Task: estimate the transition-state theory on r2SCAN-D4//PBE0-D3(BJ) result for the gas-phase reaction Hf(NiPr2)(OMe)3 → HfH(OMe)3 + iPrN=CMe2 (remark: not checked against measurements; the saddle lies below the separated products).
Answer: log10 of the high-pressure rate constant in s⁻¹ (200 °C) -4.6, log10 of the high-pressure rate constant in s⁻¹ (300 °C) -1.5 and log10 of the high-pressure rate constant in s⁻¹ (400 °C) 0.7

Q: What does transition-state theory on r2SCAN-D4//PBE0-D3(BJ) give for the gas-phase reaction Si(OMe)3(OiPr) → Si(OH)(OMe)3 + propene (remark: not checked against measurements)?
A: The log10 of the high-pressure rate constant in s⁻¹ (200 °C) is -11.8, the log10 of the high-pressure rate constant in s⁻¹ (300 °C) is -7.3 and the log10 of the high-pressure rate constant in s⁻¹ (400 °C) is -4.2.

Q: What does transition-state theory on PBE0-D3(BJ) give for the gas-phase reaction Zr(NMe2)3(OiPr) → Zr(NMe2)3(OH) + propene (remark: not checked against measurements)?
A: The log10 of the high-pressure rate constant in s⁻¹ (200 °C) is -16.1, the log10 of the high-pressure rate constant in s⁻¹ (300 °C) is -10.9 and the log10 of the high-pressure rate constant in s⁻¹ (400 °C) is -7.3.

Q: What does transition-state theory on ωB97M-V//PBE0-D3(BJ) give for the gas-phase reaction AsH2(NHtBu) → AsH + tBuNH2 (remark: not checked against measurements; the products need a change of spin)?
A: The log10 of the high-pressure rate constant in s⁻¹ (200 °C) is -7.5, the log10 of the high-pressure rate constant in s⁻¹ (300 °C) is -3.9 and the log10 of the high-pressure rate constant in s⁻¹ (400 °C) is -1.3.

Task: estimate the transition-state theory on r2SCAN-D4//ωB97M-V result for the gas-phase reaction BH2(OMe) → BH3 + HCHO (remark: not checked against measurements; the saddle lies below the separated products).
Answer: log10 of the high-pressure rate constant in s⁻¹ (200 °C) -11.8, log10 of the high-pressure rate constant in s⁻¹ (300 °C) -7.3 and log10 of the high-pressure rate constant in s⁻¹ (400 °C) -4.1

Task: estimate the transition-state theory on ωB97M-V//PBE0-D3(BJ) result for the gas-phase reaction ZrCp(NMe2)3 → ZrCpH(NMe2)2 + MeN=CH2 (remark: not checked against measurements).
Answer: log10 of the high-pressure rate constant in s⁻¹ (200 °C) -7.9, log10 of the high-pressure rate constant in s⁻¹ (300 °C) -4.2 and log10 of the high-pressure rate constant in s⁻¹ (400 °C) -1.7

Q: What does transition-state theory on PBE0-D3(BJ) give for the gas-phase reaction Se(NiPr2)2 → Se(NHiPr)(NiPr2) + propene (remark: not checked against measurements)?
A: The log10 of the high-pressure rate constant in s⁻¹ (200 °C) is -15.9, the log10 of the high-pressure rate constant in s⁻¹ (300 °C) is -10.8 and the log10 of the high-pressure rate constant in s⁻¹ (400 °C) is -7.2.

Task: estimate the transition-state theory on r2SCAN-D4//PBE0-D3(BJ) result for the gas-phase reaction GaCl2(OiPr) → GaCl2(OH) + propene (remark: not checked against measurements).
Answer: log10 of the high-pressure rate constant in s⁻¹ (200 °C) -10.6, log10 of the high-pressure rate constant in s⁻¹ (300 °C) -6.3 and log10 of the high-pressure rate constant in s⁻¹ (400 °C) -3.3

Task: estimate the transition-state theory on CCSD(T)//PBE0-D3(BJ) result for the gas-phase reaction Be(NEt2)2 → Be(NHEt)(NEt2) + C2H4 (remark: not checked against measurements).
Answer: log10 of the high-pressure rate constant in s⁻¹ (200 °C) -18.6, log10 of the high-pressure rate constant in s⁻¹ (300 °C) -13.0 and log10 of the high-pressure rate constant in s⁻¹ (400 °C) -9.0

Task: estimate the transition-state theory on CCSD(T)//PBE0-D3(BJ) result for the gas-phase reaction ZnMe(vinyl) → ZnHMe + C2H2 (remark: not checked against measurements).
Answer: log10 of the high-pressure rate constant in s⁻¹ (200 °C) -13.3, log10 of the high-pressure rate constant in s⁻¹ (300 °C) -8.6 and log10 of the high-pressure rate constant in s⁻¹ (400 °C) -5.3

Q: What does transition-state theory on PBE0-D3(BJ) give for the gas-phase reaction Sn(tBu)(NMe2)3 → SnH(tBu)(NMe2)2 + MeN=CH2 (remark: not checked against measurements)?
A: The log10 of the high-pressure rate constant in s⁻¹ (200 °C) is -12.2, the log10 of the high-pressure rate constant in s⁻¹ (300 °C) is -7.8 and the log10 of the high-pressure rate constant in s⁻¹ (400 °C) is -4.6.

Q: What does transition-state theory on PBE0-D3(BJ) give for the gas-phase reaction Hf(tBu)(NMe2)3 → HfH(NMe2)3 + Me2C=CH2 (remark: not checked against measurements)?
A: The log10 of the high-pressure rate constant in s⁻¹ (200 °C) is -2.5, the log10 of the high-pressure rate constant in s⁻¹ (300 °C) is 0.2 and the log10 of the high-pressure rate constant in s⁻¹ (400 °C) is 2.2.

Task: estimate the transition-state theory on r2SCAN-D4//ωB97M-V result for the gas-phase reaction BEt3 → BHEt2 + C2H4 (remark: not checked against measurements; the saddle lies below the separated products).
Answer: log10 of the high-pressure rate constant in s⁻¹ (200 °C) -2.6, log10 of the high-pressure rate constant in s⁻¹ (300 °C) 0.1 and log10 of the high-pressure rate constant in s⁻¹ (400 °C) 2.0

Q: What does transition-state theory on ωB97M(2)//PBE0-D3(BJ) give for the gas-phase reaction Ti(OtBu)4 → Ti(OH)(OtBu)3 + Me2C=CH2 (remark: not checked against measurements)?
A: The log10 of the high-pressure rate constant in s⁻¹ (200 °C) is -10.9, the log10 of the high-pressure rate constant in s⁻¹ (300 °C) is -6.6 and the log10 of the high-pressure rate constant in s⁻¹ (400 °C) is -3.5.

Q: What does transition-state theory on r2SCAN-D4//PBE0-D3(BJ) give for the gas-phase reaction Mo(OEt)4 → Mo(OH)(OEt)3 + C2H4 (remark: not checked against measurements)?
A: The log10 of the high-pressure rate constant in s⁻¹ (200 °C) is -12.3, the log10 of the high-pressure rate constant in s⁻¹ (300 °C) is -7.7 and the log10 of the high-pressure rate constant in s⁻¹ (400 °C) is -4.5.

Q: What does transition-state theory on ωB97M-V//PBE0-D3(BJ) give for the gas-phase reaction SiH3(NHMe) → SiH4 + HN=CH2 (remark: not checked against measurements)?
A: The log10 of the high-pressure rate constant in s⁻¹ (200 °C) is -25.1, the log10 of the high-pressure rate constant in s⁻¹ (300 °C) is -18.5 and the log10 of the high-pressure rate constant in s⁻¹ (400 °C) is -13.9.

Task: estimate the transition-state theory on PBE0-D3(BJ)//ωB97M-V result for the gas-phase reaction W(OtBu)5 → W(OH)(OtBu)4 + Me2C=CH2 (remark: not checked against measurements; the functionals disagree widely).
Answer: log10 of the high-pressure rate constant in s⁻¹ (200 °C) -3.7, log10 of the high-pressure rate constant in s⁻¹ (300 °C) -0.7 and log10 of the high-pressure rate constant in s⁻¹ (400 °C) 1.5

Task: estimate the transition-state theory on ωB97M(2)//PBE0-D3(BJ) result for the gas-phase reaction ZnEt2 → ZnHEt + C2H4 (remark: not checked against measurements).
Answer: log10 of the high-pressure rate constant in s⁻¹ (200 °C) -8.8, log10 of the high-pressure rate constant in s⁻¹ (300 °C) -5.1 and log10 of the high-pressure rate constant in s⁻¹ (400 °C) -2.4

Task: estimate the transition-state theory on ωB97M-V//PBE0-D3(BJ) result for the gas-phase reaction SbH2(NEtMe) → SbH + HNEtMe (remark: not checked against measurements; the products need a change of spin).
Answer: log10 of the high-pressure rate constant in s⁻¹ (200 °C) -5.7, log10 of the high-pressure rate constant in s⁻¹ (300 °C) -2.4 and log10 of the high-pressure rate constant in s⁻¹ (400 °C) -0.1

Q: What does transition-state theory on PBE0-D3(BJ) give for the gas-phase reaction Y(iBu)3 → YH(iBu)2 + Me2C=CH2 (remark: not checked against measurements; the saddle lies below the separated products)?
A: The log10 of the high-pressure rate constant in s⁻¹ (200 °C) is 6.5, the log10 of the high-pressure rate constant in s⁻¹ (300 °C) is 7.7 and the log10 of the high-pressure rate constant in s⁻¹ (400 °C) is 8.5.

Q: What does transition-state theory on ωB97M-V//PBE0-D3(BJ) give for the gas-phase reaction ZnMe(iPr) → ZnHMe + propene (remark: not checked against measurements)?
A: The log10 of the high-pressure rate constant in s⁻¹ (200 °C) is -8.2, the log10 of the high-pressure rate constant in s⁻¹ (300 °C) is -4.4 and the log10 of the high-pressure rate constant in s⁻¹ (400 °C) is -1.7.

Task: estimate the transition-state theory on ωB97M-V//PBE0-D3(BJ) result for the gas-phase reaction ZnMe(tBu) → ZnHMe + Me2C=CH2 (remark: not checked against measurements).
Answer: log10 of the high-pressure rate constant in s⁻¹ (200 °C) -8.1, log10 of the high-pressure rate constant in s⁻¹ (300 °C) -4.3 and log10 of the high-pressure rate constant in s⁻¹ (400 °C) -1.5

Task: estimate the transition-state theory on ωB97M(2)//PBE0-D3(BJ) result for the gas-phase reaction Hf(nBu)Cl3 → HfHCl3 + C4H8 (C4H8: 1-butene) (remark: not checked against measurements; the saddle lies below the separated products).
Answer: log10 of the high-pressure rate constant in s⁻¹ (200 °C) -0.3, log10 of the high-pressure rate constant in s⁻¹ (300 °C) 2.0 and log10 of the high-pressure rate constant in s⁻¹ (400 °C) 3.7

Q: What does transition-state theory on ωB97M(2)//ωB97M-V give for the gas-phase reaction Hf(OMe)3(OEt) → HfH(OMe)3 + MeCHO (remark: not checked against measurements; the saddle lies below the separated products)?
A: The log10 of the high-pressure rate constant in s⁻¹ (200 °C) is -9.4, the log10 of the high-pressure rate constant in s⁻¹ (300 °C) is -5.4 and the log10 of the high-pressure rate constant in s⁻¹ (400 °C) is -2.5.